DFT results

At the DFT (r2SCAN) level, a (110)-oriented surface of K₂SnBr₄ [C2/m, #12] (slab thickness = 8.1 Å) shows a computed energy band gap of 3.45 eV.
According to DFT (PBEsol), Cs2PbCl2Br2 [I4/mmm] has a volume of 39.9 Å3/atom.
According to DFT (PBEsol), the In_{Al} defect (next to 2 Ni and 6 Ru) in Ru₆NiAl₇ [R3̄, #148] (1 of 14 replaced) has a substitution energy of 1.85 eV.
At the r²SCAN+rVV10 level, a (001)-oriented surface of thallium metaphosphate [P2₁/c, #14] (slab thickness = 18.1 Å) (remark: doubtful: it includes the strain energy of another functional's geometry) shows a surface energy γ of 0.27 J/m2.
At the DFT (PBEsol) level, Cs2CdNiF6 [Fm-3m] (remark: not the ground state) shows a largest single-site spin moment (m_max) of 1.670 Bohr magnetons.
According to hybrid DFT (HSE06), a (111)-oriented surface of Ir₆Al₂B [Fm3̄m, #225] (slab thickness = 18.1 Å) has an average DOS within approximately ±0.2 eV of the Fermi level of 0.385 states/eV per atom.
At the DFT (r2SCAN) level, the neutral V_{Si} defect (site 3 of 4) in Sn₂Si₂Ge₃ [P1, #1] (42-atom cell, chemical potentials of the pure elements) (remark: doubtful: it includes the strain energy of another functional's geometry) shows an E_form of 2.72 eV.
At the HISS level, CdI2-type silicon disulfide [P3̄m1, #164] shows an effective mass of electrons of 0.38 m₀.
According to DFT (PBEsol), the Ta_{Zr} defect (site 3 of 3) in ScZr₅Ru₄ [P4/mmm, #123] (1 of 20 replaced) has a substitution energy of 0.61 eV.
At the WC level, a (010)-oriented surface of Pb₅SnTe₆ [C2/m, #12] (slab thickness = 13.6 Å) shows an EA of 3.72 eV.
At the WC level, a (112̄0)-oriented surface of KRhSe₂ [R3m, #160] (slab thickness = 9.6 Å) (remark: doubtful: it includes the strain energy of another functional's geometry) shows a surface energy γ of 0.78 J/m2.
According to DFT (r2SCAN), the N_{O} defect (site 2 of 2) in LiC₂HO₂ [P1̄, #2] (1 of 16 replaced) has a computed largest gap near EF of 2.669 eV and a computed energy gap between occupied and unoccupied states of 2.669 eV.
At the DFT (r2SCAN) level, the (10-11) surface of CuGaSn [R-3m] (11.0 Å film) shows an average DOS within approximately ±0.2 eV of the Fermi level of 0.313 states/eV per atom.
According to DFT (r2SCAN), W substituting for Sn in IrSn [P-3m1] (1 in 18) has a substitution energy of 1.13 eV.
At the DFT (PBEsol) level, the (100) surface of SnHg3Se4 [I-42m] (15.7 Å film) shows an EA of 4.40 eV.
At the SCAN+rVV10 level, V₂Fe₃Pt₃ [C222, #21] (remark: doubtful) shows a magnetic moment per atom of 0.70 μB per atom.
At the hybrid DFT (HSE06) level, V₅PtC₂ [Immm, #71] shows a volume of 11.3 Å3/atom.
According to DFT (PBEsol), a (100)-oriented surface of LaScPt₂Zn [I4̄m2, #119] (slab thickness = 4.1 Å) has an average DOS within approximately ±0.2 eV of the Fermi level of 0.811 states/eV per atom.
According to MACE-MPA-0 (machine-learned potential), a neutral Ga vacancy (site 2 of 3) in In3Ga5P8 [Amm2] (32-atom cell, from the pure elements) has an E_form of 2.64 eV.
According to r²SCAN+D3(BJ), a nanosheet of Ta₂S [P4/nmm, #129] (2-layer-thick film) has an energy of cleavage of 0.97 J/m2.
According to MVS, a (110)-oriented surface of WRu₂Si [P4/mmm, #123] (slab thickness = 8.1 Å) has an E_vac − EF of 4.66 eV.
At the DFT (r2SCAN) level, the Li_{Mg} defect in MgGa₂Se₂Te₂ [C2, #5] (1 of 5 replaced) (remark: doubtful: the moment doesn't fit the electron count, so bands are partly filled on this k-mesh) shows a net magnetic moment of the simulation cell (spin only) of 0.747 Bohr magnetons and a largest single-site spin moment (m_max) of 0.095 Bohr magnetons.
According to SevenNet-l3i5 (machine-learned potential), a neutral Al-on-Ga antisite in GaAlSSe2 [Cc] (30-atom cell, from the pure elements) has an E_form of -0.78 eV.
According to DFT (r2SCAN), Hg substituting for Ag in CrAg3Se4 [P-43m] (1 in 12) has a substitution energy of -0.35 eV.